[r2SCAN] Al₇Au₂La₃ [R3̄m]: spectral width of the hyperbolic regime = 0.00 eV, mean imaginary part of the interband dielectric function from 800 to 2500 nm = 41